{"compound": "GeSbTe3", "space_group": "No. 160", "method": "r2SCAN+rVV10", "density [g/cm³]": 6.36, "energy relative to the most stable decomposition products [meV per atom]": 45, "E_coh [eV/atom]": 2.92, "electronic density of states at the Fermi level N(E_F) [per eV per atom]": 0.52}
{"compound": "YCu", "space_group": "Pm-3m", "method": "DFT (r2SCAN)", "net transport spin polarization along the majority-spin direction [%]": 0.00, "minimum plasma frequency over all directions [eV]": 5.36, "highest Drude plasma frequency along any direction [eV]": 5.36, "resistivity × mean free path (ρλ) [10⁻¹⁶ Ω m²]": 11.3, "resistivity times electron mean free path along the axis where the product is smallest [10⁻¹⁶ Ω m²]": 11.3, "resistivity times electron mean free path along the axis where the product is largest [10⁻¹⁶ Ω m²]": 11.3}
{"compound": "Mg2SCl2", "space_group": "No. 164", "method": "hybrid DFT (HSE06)", "theoretical band gap [eV]": 5.13}
{"compound": "AuCu3-type YIn3", "space_group": "No. 221", "system": "(111) surface", "method": "DFT (LDA)", "E_surf [J m⁻²]": 0.85}